formula  symmetry  functional  ΔH$_f$ [eV per atom]
Mn$_6$IrFeN$_2$  Fm$\bar{3}$m  SevenNet-l3i5 (machine-learned potential)  -0.13